* amorphous In-Ga-Zn-O (In:Ga:Zn = 2:3:1), Ga atom (with a share of the trapped electrons; neighbours O at 1.96, 1.96 and 1.99 Å; nearest metal Zn at 2.32 Å; 2.84 Å from the defect) at interstitial H (charge -1; as a hydroxyl; nearest metals In at 2.6 Å, Ga at 2.8 Å, In at 2.9 Å, Ga at 3.0 Å and In at 3.1 Å): r2SCAN (remark: such values missed their lab check; a learned potential made the glass; metals trap two of the electrons, and in HSE06 such forms are almost never as stable as charge +1; includes a lasting rearrangement of the glass) ⁷¹Ga quadrupole coupling C_Q (eQV_zz/h) -31.3 MHz, asymmetry ηQ of the quadrupole coupling tensor 0.53
* AlH(acac)* → AlH* + acac* on RuAl(110) (Al/Ru termination), acac: acetylacetonate: optB88-vdW//rev-vdW-DF2 (remark: this method puts whole depositions too far uphill) ΔE_rxn (species adsorbed separately) 1.04 eV
* bare Mo(110), band of the in-plane vibration of H bonded to three Mo (the lower in wavenumber of 2 such; one mode per cell) at the reacting site before the step OMe* + H* → MeOH (earlier: MeOH dissociates at a bond to H), 1.1 nm² cell: rev-vdW-DF2 (remark: not checked against measurements) IR intensity per cell from the dynamic dipole normal to the surface 0.0 km/mol
* baddeleyite-type HfO2, point defect Co_Hf, charge state -2, 3 unpaired electrons: r2SCAN separation between cobalt and its 4th closest neighboring oxygen atom 2.19 Å, Co–O stretching force constant for the 4th nearest O atom 0.2 eV/Å², separation between cobalt and its 5th closest neighboring oxygen atom 2.26 Å, Co–O stretching force constant for the 5th nearest O atom -0.1 eV/Å², separation between cobalt and its 6th closest neighboring oxygen atom 2.27 Å, Co–O stretching force constant for the 6th nearest O atom -0.5 eV/Å²
* Si(111) fully capped with H on top Si sites, 5.2 nm⁻² of which have been exchanged for Cl, one impact of a neutral 50 eV Ar atom, normal incidence aimed 1.16 Å from Cl and 1.16 Å from Si, these being 2.0 Å above and 0.1 Å below the top respectively, slab at 0 K: r2SCAN molecular dynamics (remark: the slab is thin for this impact; one trajectory, not a mean) max. Ar depth relative to the highest host atom (positive below, negative above) -0.02 Å
* single Sb adatom at a square-microfacet (A-type) step on the Ru(0001) surface: transition-state theory on RPBE with PBEsol's prefactor (remark: the same calculation in r2SCAN+rVV10 missed its lab check on barriers) hop-over (roll-over) step-descent rate per path at 25 °C 2e+06 s⁻¹, hop-over (roll-over) step-descent rate per path at 100 °C 3e+07 s⁻¹, hop-over (roll-over) step-descent rate per path at 250 °C 6.6e+08 s⁻¹, hop-over (roll-over) step-descent rate per path at 400 °C 3.7e+09 s⁻¹
* a-In-Ga-O (cation ratio In:Ga = 1:5), O atom (bonded to 1 In and 2 Ga; to 1 In and 3 Ga without the defect; 2.75 Å from the defect) at an O vacancy holding one H (charge -1; as H on metal; the missing O was bonded to 1 In and 2 Ga; nearest metals Ga at 1.7 Å, In at 1.9 Å, Ga at 2.1 Å, Ga at 3.1 Å and Ga at 3.6 Å): r2SCAN (remark: not checked against measurements; a learned potential made the glass; metals trap two of the electrons, and in HSE06 such forms are almost never as stable as charge +1; without the cell's charged background, about 0.2 eV higher per unit of positive charge; with the core hole its sign may differ) ΔEB(O 1s, initial state) with respect to the pristine-film O average 0.04 eV, initial-state O 1s core-level shift (CLS) from the same atom's binding energy in the pristine structure -0.77 eV
* GaN(0001) at θ(F) = 0.75 ML with respect to top-layer Ga, ligand transfer F* + SiCl2(CH3)2 → Cl* + SiFCl(CH3)2, which hands Cl to a top Ga atom (originally bonded to 3 N and 3 F), lateral cell area of 1.40 nm²: r2SCAN+rVV10 (remark: other bonds change too; the polar slab has an unscreened field) ZPE correction to the activation energy from the adsorbed state -0.04 eV, zero-point vibrational energy correction to the TS energy, with separated reactants as the zero of energy -0.02 eV, zero-point energy change upon adsorption prior to reaction 0.02 eV, zero-point energy correction to the reaction energy, from separated reactants to separated products -0.01 eV
* amorphous InGaZnO4 (cooled at 270 K/ps), O atom (neighbours Zn at 1.93 Å (which has 4 O), Zn at 1.94 Å (3 O), Zn at 1.98 Å (4 O), In at 2.34 Å (6 O)), defect-free, quenched sample 6, 1 eV broadening, energy scale calibrated to ZnO's measured peak: r2SCAN with half a core hole (remark: not checked against measurements; a learned potential made the glass) cross section at the 1st of 5 maxima in the O K-edge NEXAFS spectrum 1.27 Mb, peak absorption cross section at the oxygen K edge (2nd peak out of 5) 1.15 Mb, O K-edge XANES intensity at the top of peak 3 of 5 (as a cross section) 0.57 Mb, maximum cross-section of the 4th of 5 peaks in the O K-edge absorption spectrum 0.59 Mb, maximum cross-section of the 5th of 5 peaks in the O K-edge absorption spectrum 0.56 Mb
* amorphous In-Zn oxide (In:Zn = 2:1), In atom (bonded to 5 O; 3.81 Å from the defect) at an O vacancy (charge 0; the missing O was bonded to 3 In and 1 Zn; nearest metals In at 1.7 Å, In at 2.2 Å, Zn at 2.3 Å, In at 2.7 Å and Zn at 3.4 Å): HSE06 on r2SCAN geometries (remark: such values missed their lab check, which had only other elements; a learned potential made the glass; it may ionize in a larger cell) C_Q(¹¹⁵In) -145 MHz
* cubic TaC, point defect S_Ta: PBEsol (remark: not checked against measurements) relaxation volume -1.0 Å³, slope of the defect formation energy versus biaxial strain in the (001) plane (tensile positive) 34 meV/%, dE_f/dε (uniaxial stress ∥ [100], tensile ε > 0) 15 meV/%
* α-cristobalite SiO2(101) surface with 4.9 single silanol groups per nm², band of the bend of OH bonded to Si (mixed with the Si-O stretch of OH bonded to Si; motion of the slab's own bonds; 2 modes per cell) at the reacting site before the step O-H* + HfCl4 → O-HfCl3* + HCl, lateral cell size 1.6 nm²: PBEsol (remark: not checked against measurements) IR intensity per cell from the dynamic dipole normal to the surface 23 km/mol
* 4H-SiC, (O_i + C_i) complex, μ_tot(q = -1) = 1 μB, μ_tot(q = -2) = 0 μB: DD-r2SCAN (remark: such values missed their lab check) optical ionization energy (vertical) for electron detrapping from charge -2 1.25 eV, vertical transition energy for radiative hole capture, initial charge state -2 2.25 eV
* fluorinated α-Al2O3(0001) with 10.2 F/nm², ligand transfer F* + AlH(CH3)2 → H* + AlF(CH3)2, which hands H to a top Al atom (originally bonded to 2 O and 2 F), lateral cell area of 1.37 nm²: rev-vdW-DF2//r2SCAN+rVV10 (remark: not checked against measurements; the starting site has a lower form) ΔE_ads before reaction (negative if bound) -1.64 eV, energy of reaction between the separated reactants and the separated products -0.29 eV, reaction energy from the separated reactants to the adsorbed products, before desorption -1.93 eV, energy to desorb the gaseous product 1.64 eV
* gas-phase ion-pair formation e⁻ + Se(NH2)(NHtBu) → Se(NHtBu)⁺ + NH2⁻ + e⁻: CCSD(T)//ωB97X-D3(BJ) (remark: not checked against measurements) minimum energy thermochemically required for the reaction at 0 K 9.16 eV
* an extra Re atom in amorphous Ni55W45, relaxed from the largest voids, mean over sites: r2SCAN (remark: a learned potential made the glass) Re Bader charge at the local minimum -0.31 e, Bader volume of Re at rest 16.5 Å³, magnetic moment of Re at rest (not at a saddle point) 0 μB, shortest interatomic distance from Re after relaxation 2.50 Å
* gas-phase ligand-exchange reaction Sn(C2H5)(CH3)3 + Zn(C2H5)2 → Sn(C2H5)2(CH3)2 + Zn(C2H5)(CH3): CCSD(T)//ωB97X-D3(BJ) (remark: not checked against measurements) 298 K reaction enthalpy -8.6 kJ mol⁻¹
* Sc_W in the outermost atomic layer of W(110): rev-vdW-DF2 z(Sc) − z(top atoms of clean surface) 0.38 Å, Sc off-centering distance 0.38 Å, minimum Sc–W interatomic distance 2.87 Å, AIM atomic charge q_Sc 1.24 e, largest atomic displacement in the host lattice 0.10 Å
* Al0.67Sc0.33N, layered hexagonal, buckling suppressed by constraint, Y dopant on 16.7% of cation sites, on a wurtzite-phase (0001) template at -1% epitaxial strain, single quasirandom Al24Sc16Y8N48 supercell: HSE06 on r2SCAN+rVV10 geometries (remark: not checked against measurements) ΔE relative to the wurtzite film 224.3 meV per formula unit
* RhSi (Pnma), Mg diffusion by exchange with a vacancy, at a Si lattice site with a paired Si vacancy, cell axes ordered b < a < c: RPBE on r2SCAN geometries (remark: not checked against measurements) vacancy–solute binding energy, positive for attraction 0.26 eV
* Si(OEt)4 adsorbed on fluorinated anatase TiO2(101), with 5.2 terminal F and 5.2 bridging F per nm², molecularly adsorbed at 0.86 per nm²: RPBE-D3//r2SCAN+rVV10 (remark: not checked against measurements; the gap nearly closes, so it's sensitive to the cell and method) E_ads (negative for stable adsorption) -0.62 eV
* Mo3Si (Pm-3n), Pd diffusing interstitially: RPBE on r2SCAN geometries (remark: not checked against measurements) barrier to long-range 3D migration 1.35 eV, formation energy of the highest transition state for Pd migration, referenced to bulk Pd 6.92 eV
* the reaction Al(CH3CH(CH2)CH3)* → Al* + CH3CH(CH2)CH3* on Al/Cu-terminated θ-CuAl2(101): rev-vdW-DF2 (remark: this method missed its lab check) Ea from the adsorbed reactant 0.76 eV
* layered hexagonal (held flat) GaN with Ca on 8.33% of the cation sites and Zr on 8.33% of the cation sites, clamped to the wurtzite phase's (0001) plane at 0% biaxial strain, one quasi-random Ga40Ca4Zr4N48 cell: LDA (remark: not checked against measurements) ΔE relative to the wurtzite film 427.2 meV per formula unit
* gas-phase dissociation Nb(SiMe3)F4⁻ → Nb(SiMe3)F3 + F⁻: ωB97M-V//ωB97X-D3(BJ) (remark: not checked against measurements) energy change on dissociation at 0 K 3.83 eV
* gaseous ZrCl2(OiPr), name: dichloro(isopropoxo)zirconium: G0W0@ωB97X-D3(BJ)//ωB97X-D3(BJ) (remark: not checked against measurements) IE of occupied level 19, numbered from the top with degenerate levels merged 37.1 eV, IE of occupied level 20, numbered from the top with degenerate levels merged 37.9 eV
* pristine TiN(100), band of the symmetric Si-C stretch of CH3 bonded to Si (one mode per cell) at the reacting site after the step SiMe3Cl → SiMe3* + Cl*, lateral cell size 1.2 nm²: PBEsol (remark: such values missed their lab check in r2SCAN+rVV10; the product may have lower forms) harmonic frequency 597 cm^-1
* amorphous In-Ga-Zn-O (In:Ga:Zn = 1:2:1), O atom (bonded to 2 Ga and 1 Zn; 2.94 Å from the defect) at an O vacancy (charge +2; the missing O was bonded to 2 In, 1 Ga and 1 Zn; nearest metals In at 2.3 Å, In at 2.5 Å, Ga at 2.5 Å, Zn at 2.5 Å and In at 3.3 Å): LAK on r2SCAN geometries (remark: such values missed their lab check; a learned potential made the glass) ¹⁷O quadrupolar coupling constant C_Q 5.94 MHz
* perovskite BaTiO3:Sr,Zr (1 Sr_Ba + 1 Zr_Ti per 8 f.u.), one stress-free SQS supercell, R3m symmetry, apc ≤ bpc ≤ cpc: r2SCAN+rVV10 (remark: not checked against measurements; includes local shifts around the defects) average polar shift of Ti in the a direction 0.104 Å, b component of the average Ti polar displacement 0.104 Å, mean Ti polar displacement ⟨uc⟩ 0.104 Å
* gaseous Si(iPr)Cl2, name: dichloro(isopropyl)silicon: binary-encounter-Bethe (BEB) theory on G0W0 levels//ωB97X-D3(BJ) (remark: not checked against measurements) total electron ionization cross section at 70 eV 18.9 Å², total electron ionization cross section at 100 eV 18.0 Å², total electron ionization cross section at 200 eV 13.8 Å², total electron ionization cross section at 500 eV 7.91 Å², total electron ionization cross section at 1000 eV 4.74 Å²
* alpha-Ga2O3 (R-3c), interstitial Pt: DD-RSH-CAM (remark: the guest may have taken a host atom's site) r_min(Pt–O), charge state q = +5 1.89 Å, r_min(Pt–O), charge state q = +4 1.94 Å
* bare Ir(111), surface Ir atom (bonded to 9 Ir, and to Ta of the adsorbate; 0.1 Å above the adsorbate-free surface's top heavy atom) beside intact adsorbed Ta(NtBu)(NEt2)3, coverage 0.63 per nm²: RPBE ΔSCF on r2SCAN+rVV10 geometries (remark: its lab check passed, but had no case like this) Ir 4f7/2 core-level binding energy relative to EF (calibrated against one experimental peak) 60.44 eV, Ir 4f7/2 binding energy shift relative to the substrate peak -0.36 eV